Computed values

[PBEsol] TiAu2 (No. 139), ε_biax = +2.4% in the (100) plane (remark: without LO-TO splitting): highest-frequency Γ mode without LO–TO splitting = 212 cm-1
[r²SCAN] ordered Sn0.6Si0.4 (No. 44) (remark: without LO-TO splitting): highest-frequency Γ mode without LO–TO splitting = 384 cm-1
[rev-vdW-DF2] Hf3Sn (Pm-3n) (remark: without LO-TO splitting): highest-frequency Γ mode without LO–TO splitting = 205 cm-1
[HSE06] D022 VAl3, ε_biax = +1% in the (110) plane (remark: without LO-TO splitting): highest-frequency Γ mode without LO–TO splitting = 404 cm-1
[PBEsol] Zn2Hg4Se5Te (P3m1), +2% biaxial strain in the (10-10) plane (remark: without LO-TO splitting): highest-frequency Γ mode without LO–TO splitting = 208 cm-1
[PBEsol] ordered Ta0.5Nb0.5Co3Al2 (No. 139), ε_biax = -2.25% in the (001) plane (remark: without LO-TO splitting): highest-frequency Γ mode without LO–TO splitting = 431 cm-1
[r²SCAN] Ca2LaNbO6 (No. 12) (remark: without LO-TO splitting): highest-frequency Γ mode without LO–TO splitting = 754 cm-1
[Stillinger-Weber (force field)] Cd6S5Se (No. 160) (remark: without LO-TO splitting): highest-frequency Γ mode without LO–TO splitting = 379 cm-1
[EAM (force field)] WTi2Pt (No. 123) (remark: without LO-TO splitting): highest-frequency Γ mode without LO–TO splitting = 271 cm-1
[PBEsol] ordered Mg0.5Zn0.5Te (No. 122), ε_biax = +0.5% in the (110) plane (remark: without LO-TO splitting): highest-frequency Γ mode without LO–TO splitting = 254 cm-1
[r²SCAN] LuHfSbO6 (No. 149) (remark: without LO-TO splitting): highest-frequency Γ mode without LO–TO splitting = 677 cm-1
[r²SCAN] CaAuInGa (No. 12), at p = 3 GPa (remark: without LO-TO splitting): highest-frequency Γ mode without LO–TO splitting = 217 cm-1
[PET-OMat-S (machine-learned potential)] Sr2MgAg (R3m) (remark: without LO-TO splitting): highest-frequency Γ mode without LO–TO splitting = 225 cm-1
[MACE-MPA-0+D3(BJ) (machine-learned potential)] CdZn5S4Se2 (No. 156) (remark: without LO-TO splitting): highest-frequency Γ mode without LO–TO splitting = 327 cm-1
[r²SCAN] In2AlP2As (No. 119), at p = 3 GPa (remark: without LO-TO splitting): highest-frequency Γ mode without LO–TO splitting = 421 cm-1
[PET-OMat-S+D3(BJ) (machine-learned potential)] Ba3PtO4 (I4/mmm), -0.5% biaxial strain in the (001) plane (remark: without LO-TO splitting): highest-frequency Γ mode without LO–TO splitting = 624 cm-1
[PET-OMat-S (machine-learned potential)] ZrAuZn (No. 194) (remark: without LO-TO splitting): highest-frequency Γ mode without LO–TO splitting = 238 cm-1
[PET-OMAD-S (machine-learned potential)] SrAl2SiSn (No. 156) (remark: without LO-TO splitting): highest-frequency Γ mode without LO–TO splitting = 317 cm-1
[r²SCAN] Ga2AlN3 (No. 119), at p = 10 GPa (remark: without LO-TO splitting): highest-frequency Γ mode without LO–TO splitting = 795 cm-1
[PBEsol] BaCa4Cd (No. 123), +3% biaxial strain in (001), no Poisson relaxation (remark: without LO-TO splitting): highest-frequency Γ mode without LO–TO splitting = 167 cm-1
[PBEsol] Ga4Al2BAs7 (R3m) (remark: without LO-TO splitting): highest-frequency Γ mode without LO–TO splitting = 615 cm-1
[PBEsol] rock-salt PbSe (Fm-3m), +2.4% biaxial strain in the (110) plane, other dimensions held (remark: without LO-TO splitting): highest-frequency Γ mode without LO–TO splitting = 38 cm-1; vs experiment: unstrained PbSe (Fm-3m): zone-centre TO phonon = 44 cm⁻¹ (300 K)
[EAM (force field)] Pt3Ag2Cu (No. 164) (remark: without LO-TO splitting): highest-frequency Γ mode without LO–TO splitting = 234 cm-1
[LDA] CaMg2P2 (No. 164) (remark: without LO-TO splitting): highest-frequency Γ mode without LO–TO splitting = 336 cm-1
[SevenNet-0 (machine-learned potential)] Li5InF8 (I-4m2) (remark: without LO-TO splitting): highest-frequency Γ mode without LO–TO splitting = 510 cm-1
[PET-MAD-S 1.6 (machine-learned potential)] In3AlAs3Sb (Pmm2) (remark: without LO-TO splitting): highest-frequency Γ mode without LO–TO splitting = 338 cm-1
[r2SCAN+D3(BJ)] TaSn3S4Se4 (No. 156) (remark: without LO-TO splitting): highest-frequency Γ mode without LO–TO splitting = 355 cm-1
[PBEsol] Ba4SbICl4 (No. 8), +1.5% [010] uniaxial strain, lateral dimensions fixed (remark: without LO-TO splitting): highest-frequency Γ mode without LO–TO splitting = 183 cm-1
[MACE-MPA-0 (machine-learned potential)] La2Rh6BC (No. 225) (remark: without LO-TO splitting): highest-frequency Γ mode without LO–TO splitting = 492 cm-1
[r²SCAN] RaMgPH (P3m1), -1% biaxial strain in the (0001) plane (remark: without LO-TO splitting): highest-frequency Γ mode without LO–TO splitting = 1049 cm-1
[r²SCAN] Sn3Se2Te (No. 15) (remark: without LO-TO splitting): highest-frequency Γ mode without LO–TO splitting = 131 cm-1
[MACE-MPA-0 (machine-learned potential)] Heusler MnCo2Si (No. 225) (remark: without LO-TO splitting): highest-frequency Γ mode without LO–TO splitting = 315 cm-1